* MoTi4V2N7 (R3m), on the lattice of ZrTi4V2N7: PBE mean nearest-neighbour distance 2.116 Å, ⟨dNN⟩ (Mo site, 6-fold coordination) 2.200 Å
* tetragonal Bi6NaY (P4/mmm, tetragonal), uniaxial strain ε = +2.25% along [001]: PBE calculated band gap 0.00 eV